SrCaB4C4 [I422, No. 97]; DFT (PBEsol); harmonic average of the effective mass of holes over crystal directions: 0.512 m₀; Voigt–Reuss–Hill shear modulus: 96.76 GPa; isotropic Young's modulus in the Voigt–Reuss–Hill (VRH) scheme: 235.0 GPa; largest normal-mode wavenumber at the simulation cell's Brillouin-zone center: 1284 cm^-1; energy of mixing ΔE_mix (reference states: CaB2C2 and SrB2C2, both in space group I4/mcm): 11.93 meV atom⁻¹; Poisson's ratio ν_H in the Hill approximation: 0.214
B20 CoSi, +2.4% uniaxial strain along [110]; DFT-LDA; total energy per atom referenced to zero strain: 5.956 meV atom⁻¹; uniaxial normal stress (compression negative): 7.561 GPa
TiNb2V [F-43m, No. 216]; MACE-MPA-0 (machine-learned potential); lowest zone-centre optic mode frequency (negative when imaginary): 107.8 cm^-1
Re2MoS5Te [P3m1, No. 156]; r2SCAN+D3(BJ) (remark: doubtful); E_f: -0.5 eV atom⁻¹
Cd2HgSe2S [Cm, No. 8]; DFT (PBEsol); Voigt–Reuss–Hill shear modulus: 15.06 GPa; isotropic Young's modulus in the Voigt–Reuss–Hill (VRH) scheme: 41.34 GPa; largest normal-mode wavenumber at the simulation cell's Brillouin-zone center: 266.7 cm^-1; Poisson's ratio ν_H in the Hill approximation: 0.373; polycrystalline longitudinal elastic wave velocity v_l: 3.442 km s⁻¹; speed of sound (shear waves, polycrystal): 1.550 km s⁻¹
Au3SF2 [Immm, No. 71]; rVV10; V/N: 18 Å^3/atom
Hf2ZrS4Te2 [P3m1, No. 156]; vdW-DF3-opt2; DOS near E_F (about ±0.2 eV): 0.269 states/eV per atom
Ca6SnO8 [Fm-3m, No. 225]; r2SCAN meta-GGA; E_f: -3.0 eV atom⁻¹